First-principles data

Within BEEF-vdW on rescaled rev-vdW-DF2 geometries, a layer of atomic O on the Si-terminated tetragonal WSi2(112) surface (4.8 O atoms/nm²) (remark: the same calculation in rev-vdW-DF2 missed its lab check on pure metals) is found to have a mean adsorption energy per O atom (O taken from gaseous H2O minus H2, negative if exothermic) of -1.06 eV. a layer of atomic O on the Al/Rh-terminated RhAl(110) surface (5.3 O atoms/nm²) was studied in rev-vdW-DF2 (remark: this method missed its lab check on pure metals), where its mean adsorption energy per O atom (O taken from gaseous H2O minus H2, negative if exothermic) equals -0.75 eV.